Task: estimate the HSE06 on r²SCAN geometries result for SiC (F-43m) (triaxial tension, σ1 = σ2 = σ3) (remark: not checked against measurements).
Answer: ideal hydrostatic tensile strength (estimated at r2SCAN's peak strain) 41.8 GPa

Q: What does RPBE give for TiSi2 (Fddd) (C54, cell axes b < a < c, all-round equal tensile stress) (remark: not checked against measurements; in r2SCAN an instability sets in before the peak)?
A: The ideal hydrostatic tensile strength (first peak of the true stress) is 19.8 GPa and the engineering mean linear strain at the peak stress is 14 %.